Computed values

ordered Cd0.5Hg0.5Se0.25S0.75 (space group #5) | HSE06 | volume 27 A^3/atom
ordered Mg0.5Zn0.5O (space group #160), (10-10) biaxial strain, ε = +3.6% | MS-B86bl | volume 13 A^3/atom
NbOsBi (space group #216) | r²SCAN | frequency of the lowest Γ-point optical mode (negative values denote imaginary frequencies) 160.7 cm-1 | κ_l,avg (300 K) 13.47 W/mK | directionally averaged lattice thermal conductivity at 300 K without isotope scattering 13.53 W/mK
rhombohedral KNbO3 (space group #160), +1% axial strain in the [1-100] direction | DSH (remark: doubtful: the cells may differ in a second way, such as a distortion that only some of them made, so their differences needn't come from the stated change) | calculated bandgap energy 4.5 eV